First-principles data

[ωB97X-D3(BJ)] gas-phase reaction Mo(CO)5 + SiH(OSiH3)3 → MoH(Si(OSiH3)3)(CO)5, second reactant: a molecular model of a hydride; surface modeled: silica (remark: the bond is only partly broken in the product): distance in the product between the formerly bonded H and Si atoms = 1.65 angstrom, H–Si Mayer bond order in the product (broken bond) = 0.49, r(Mo–H) for the bond formed in the product = 1.77 angstrom, Mayer bond order of the new Mo-H bond in the product = 0.44, r(Mo–Si) for the bond formed in the product = 2.61 angstrom, Mayer bond order of the new Mo-Si bond in the product = 0.52